Simulation summary

According to r2SCAN+U, iron(II) orthosilicate (#62) has an electrons per atom (filled shells, Fe 3d) of 6.2, a band centre from the valence band top (filled shells, Fe 3d) of -3.44 eV, an electrons per atom (filled shells, Si 3p) of 0.9, a band centre from the valence band top (filled shells, Si 3p) of -6.20 eV, an electrons per atom (filled shells, O 2p) of 5.2 and a band centre from the valence band top (filled shells, O 2p) of -4.68 eV.

At the r2SCAN meta-GGA level, Ba2Pd6AsP (R-3m) shows an electrons per atom (filled shells, As 4p) of 3.9, a band centre from the Fermi level (filled shells, As 4p) of -3.74 eV, an electrons per atom (filled shells, P 3p) of 3.8 and a band centre from the Fermi level (filled shells, P 3p) of -4.42 eV.

At the r2SCAN+rVV10 level, C6H17GeN3S3 (P-1) shows an electrons per atom (filled shells, N 2p) of 3.5, a band centre from the valence band top (filled shells, N 2p) of -6.93 eV, an electrons per atom (filled shells, H 1s) of 0.6, a band centre from the valence band top (filled shells, H 1s) of -6.27 eV, an electrons per atom (filled shells, Ge 4s) of 1.2 and a band centre from the valence band top (filled shells, Ge 4s) of -9.53 eV.

According to r2SCAN+U, Cs3WF7 (#127) has an electrons per atom (filled shells, Cs 5p) of 6.0, a band centre from the valence band top (filled shells, Cs 5p) of -7.37 eV, an electrons per atom (filled shells, W 5d) of 3.3, a band centre from the valence band top (filled shells, W 5d) of -3.95 eV, an electrons per atom (filled shells, F 2p) of 5.7 and a band centre from the valence band top (filled shells, F 2p) of -4.53 eV.

According to r2SCAN meta-GGA, AuZn8Ga2 (#12) has an electrons per atom (filled shells, Au 5d) of 9.7, a band centre from the Fermi level (filled shells, Au 5d) of -5.60 eV, an electrons per atom (filled shells, Zn 3d) of 10, a band centre from the Fermi level (filled shells, Zn 3d) of -7.87 eV, an electrons per atom (filled shells, Ga 4s) of 1.7 and a band centre from the Fermi level (filled shells, Ga 4s) of -6.47 eV.

According to r2SCAN meta-GGA, Sr2Cu4SbAs3 (P-4m2) has an electrons per atom (filled shells, Cu 3d) of 9.8, a band centre from the Fermi level (filled shells, Cu 3d) of -3.08 eV, an electrons per atom (filled shells, Sb 5s) of 1.8, a band centre from the Fermi level (filled shells, Sb 5s) of -9.60 eV, an electrons per atom (filled shells, Sb 5p) of 3.8 and a band centre from the Fermi level (filled shells, Sb 5p) of -3.67 eV.

At the r2SCAN meta-GGA level, Ba2CuZnSn2 (#187) shows an electrons per atom (filled shells, Ba 5p) of 6.0, a band centre from the Fermi level (filled shells, Ba 5p) of -13.57 eV, an electrons per atom (filled shells, Cu 3d) of 9.8, a band centre from the Fermi level (filled shells, Cu 3d) of -2.51 eV, an electrons per atom (filled shells, Zn 3d) of 10 and a band centre from the Fermi level (filled shells, Zn 3d) of -7.19 eV.

According to r2SCAN+rVV10, YSbSe3 (#148) has an electrons per atom (filled shells, Y 4d) of 1.7, an electrons per atom (filled shells, Sb 5s) of 1.9, a band centre from the valence band top (filled shells, Sb 5s) of -8.49 eV, an electrons per atom (filled shells, Sb 5p) of 2.3, an electrons per atom (filled shells, Se 4p) of 4.6 and a band centre from the valence band top (filled shells, Se 4p) of -2.67 eV.

According to r2SCAN+rVV10, Cs3IBr2 (#164) has an electrons per atom (filled shells, Cs 5p) of 6.0, a band centre from the valence band top (filled shells, Cs 5p) of -6.77 eV, an electrons per atom (filled shells, I 5p) of 5.8, a band centre from the valence band top (filled shells, I 5p) of -0.24 eV, an electrons per atom (filled shells, Br 4p) of 5.8 and a band centre from the valence band top (filled shells, Br 4p) of -0.80 eV.

According to r2SCAN+U+rVV10, V2O2(OH)3 (#8) has an electrons per atom (filled shells, V 3d) of 3.0, a band centre from the valence band top (filled shells, V 3d) of -2.95 eV, an electrons per atom (filled shells, O 2p) of 5.0, a band centre from the valence band top (filled shells, O 2p) of -4.61 eV, an electrons per atom (filled shells, H 1s) of 0.3 and a band centre from the valence band top (filled shells, H 1s) of -7.92 eV.

At the r2SCAN+U level, Li2W(PO4)2 (#14) shows an electrons per atom (filled shells, W 5d) of 3.5, a band centre from the valence band top (filled shells, W 5d) of -3.76 eV, an electrons per atom (filled shells, P 3p) of 1.0, a band centre from the valence band top (filled shells, P 3p) of -6.41 eV, an electrons per atom (filled shells, O 2p) of 5.1 and a band centre from the valence band top (filled shells, O 2p) of -4.20 eV.

According to r2SCAN+rVV10, C8H20AlN3 (#2) has an electrons per atom (filled shells, N 2p) of 3.4, a band centre from the valence band top (filled shells, N 2p) of -4.40 eV, an electrons per atom (filled shells, H 1s) of 0.7, a band centre from the valence band top (filled shells, H 1s) of -5.43 eV, an electrons per atom (filled shells, Al 3p) of 1.1 and a band centre from the valence band top (filled shells, Al 3p) of -2.90 eV.

At the r2SCAN meta-GGA level, Ba2AgGa4Ge3 (#115) shows an electrons per atom (filled shells, Ba 5p) of 5.9, a band centre from the Fermi level (filled shells, Ba 5p) of -13.95 eV, an electrons per atom (filled shells, Ag 4d) of 9.8, a band centre from the Fermi level (filled shells, Ag 4d) of -5.13 eV, an electrons per atom (filled shells, Ga 4s) of 1.3 and a band centre from the Fermi level (filled shells, Ga 4s) of -6.29 eV.

According to r2SCAN meta-GGA, CrPt8 (#139) has an electrons per atom (filled shells, Cr 3d) of 4.8, a band centre from the Fermi level (filled shells, Cr 3d) of -2.27 eV, an electrons per atom (filled shells, Pt 5d) of 8.9 and a band centre from the Fermi level (filled shells, Pt 5d) of -3.53 eV.

According to r2SCAN meta-GGA, AgC4PN4F2 (#57) has an electrons per atom (filled shells, Ag 4d) of 9.8, a band centre from the valence band top (filled shells, Ag 4d) of -0.75 eV, an electrons per atom (filled shells, C 2p) of 2.4, a band centre from the valence band top (filled shells, C 2p) of -3.75 eV, an electrons per atom (filled shells, P 3p) of 1.8 and a band centre from the valence band top (filled shells, P 3p) of -8.83 eV.

At the r2SCAN meta-GGA level, CaBe2Ge2-type SrPd2Sb2 shows an electrons per atom (filled shells, Pd 4d) of 9.4, a band centre from the Fermi level (filled shells, Pd 4d) of -3.28 eV, an electrons per atom (filled shells, Sb 5s) of 1.7, a band centre from the Fermi level (filled shells, Sb 5s) of -9.60 eV, an electrons per atom (filled shells, Sb 5p) of 3.7 and a band centre from the Fermi level (filled shells, Sb 5p) of -3.26 eV.

At the r2SCAN+U level, Lu2PuO6 (#71) shows an electrons per atom (filled shells, Lu 5d) of 1.1, a band centre from the valence band top (filled shells, Lu 5d) of -3.35 eV, an electrons per atom (filled shells, Lu 4f) of 14, a band centre from the valence band top (filled shells, Lu 4f) of -2.20 eV, an electrons per atom (filled shells, Pu 6d) of 1.4 and a band centre from the valence band top (filled shells, Pu 6d) of -4.11 eV.

According to r2SCAN meta-GGA, Sr2Ag4In3 (#64) has an electrons per atom (filled shells, Ag 4d) of 9.8, a band centre from the Fermi level (filled shells, Ag 4d) of -5.08 eV, an electrons per atom (filled shells, In 5s) of 1.4, a band centre from the Fermi level (filled shells, In 5s) of -5.53 eV, an electrons per atom (filled shells, In 5p) of 2.7 and a band centre from the Fermi level (filled shells, In 5p) of -2.33 eV.

At the r2SCAN meta-GGA level, YSc3Ru2 (P4/mmm) shows an electrons per atom (filled shells, Y 4d) of 2.2, a band centre from the Fermi level (filled shells, Y 4d) of -0.99 eV, an electrons per atom (filled shells, Sc 3d) of 1.8, a band centre from the Fermi level (filled shells, Sc 3d) of -1.76 eV, an electrons per atom (filled shells, Ru 4d) of 7.6 and a band centre from the Fermi level (filled shells, Ru 4d) of -1.95 eV.

At the r2SCAN+rVV10 level, Fr2PaCl6 (#164) shows an electrons per atom (filled shells, Pa 6d) of 2.2, an electrons per atom (filled shells, Pa 5f) of 1.8, a band centre from the valence band top (filled shells, Pa 5f) of -1.65 eV, an electrons per atom (filled shells, Cl 3p) of 5.4 and a band centre from the valence band top (filled shells, Cl 3p) of -4.05 eV.

According to r2SCAN meta-GGA, TiMoGa (#139) has an electrons per atom (filled shells, Ti 3d) of 2.8, a band centre from the Fermi level (filled shells, Ti 3d) of -1.37 eV, an electrons per atom (filled shells, Mo 4d) of 5.3, a band centre from the Fermi level (filled shells, Mo 4d) of -2.60 eV, an electrons per atom (filled shells, Ga 4s) of 1.2 and a band centre from the Fermi level (filled shells, Ga 4s) of -6.82 eV.

According to r2SCAN+rVV10, Rb3LaAc2S6 (C2/m) has an electrons per atom (filled shells, Ac 5f) of 0.5, a band centre from the valence band top (filled shells, Ac 5f) of -1.77 eV, an electrons per atom (filled shells, S 3p) of 4.9 and a band centre from the valence band top (filled shells, S 3p) of -0.81 eV.

According to r2SCAN+rVV10, Cs3ScU2Se6 (#12) has an electrons per atom (filled shells, Se 4p) of 4.8 and a band centre from the Fermi level (filled shells, Se 4p) of -3.41 eV.

At the r2SCAN meta-GGA level, MgZr4Co2In4 (#10) shows an electrons per atom (filled shells, In 5p) of 2.4 and a band centre from the Fermi level (filled shells, In 5p) of -2.61 eV.

At the r2SCAN+rVV10 level, Au2Sn2Sb (#9) shows an electrons per atom (filled shells, Au 5d) of 9.6, a band centre from the Fermi level (filled shells, Au 5d) of -5.36 eV, an electrons per atom (filled shells, Sn 5s) of 1.7, a band centre from the Fermi level (filled shells, Sn 5s) of -7.12 eV, an electrons per atom (filled shells, Sn 5p) of 2.6 and a band centre from the Fermi level (filled shells, Sn 5p) of -3.24 eV.

According to r2SCAN meta-GGA, Sr2MgAg (P4/mmm) has an electrons per atom (filled shells, Ag 4d) of 9.9 and a band centre from the Fermi level (filled shells, Ag 4d) of -4.79 eV.

At the r2SCAN+rVV10 level, CuAl5Te8 (#5) shows an electrons per atom (filled shells, Cu 3d) of 9.8, a band centre from the valence band top (filled shells, Cu 3d) of -1.69 eV, an electrons per atom (filled shells, Al 3p) of 1.8, an electrons per atom (filled shells, Te 5s) of 1.7, a band centre from the valence band top (filled shells, Te 5s) of -11.40 eV and an electrons per atom (filled shells, Te 5p) of 4.4.

At the r2SCAN meta-GGA level, AuBiAs2 (#12) shows an electrons per atom (filled shells, As 4s) of 1.8, a band centre from the Fermi level (filled shells, As 4s) of -11.20 eV, an electrons per atom (filled shells, As 4p) of 3.3 and a band centre from the Fermi level (filled shells, As 4p) of -3.86 eV.

At the r2SCAN+rVV10 level, BiSiTe3 (R-3) shows an electrons per atom (filled shells, Te 5p) of 4.3 and a band centre from the valence band top (filled shells, Te 5p) of -2.53 eV.

At the r2SCAN meta-GGA level, CaAu2In (#225) shows an electrons per atom (filled shells, Au 5d) of 9.8, a band centre from the Fermi level (filled shells, Au 5d) of -4.59 eV, an electrons per atom (filled shells, In 5s) of 1.5, a band centre from the Fermi level (filled shells, In 5s) of -5.47 eV, an electrons per atom (filled shells, In 5p) of 2.6 and a band centre from the Fermi level (filled shells, In 5p) of -3.01 eV.

According to r2SCAN+rVV10, C2H3MnN9O (#14) has an electrons per atom (filled shells, N 2p) of 3.2, a band centre from the valence band top (filled shells, N 2p) of -5.17 eV, an electrons per atom (filled shells, H 1s) of 0.4 and a band centre from the valence band top (filled shells, H 1s) of -8.23 eV.

At the r2SCAN+rVV10 level, AuAsTe (#46) shows an electrons per atom (filled shells, Au 5d) of 9.5, a band centre from the Fermi level (filled shells, Au 5d) of -4.91 eV, an electrons per atom (filled shells, As 4s) of 1.9, a band centre from the Fermi level (filled shells, As 4s) of -10.92 eV, an electrons per atom (filled shells, As 4p) of 3.4 and a band centre from the Fermi level (filled shells, As 4p) of -3.51 eV.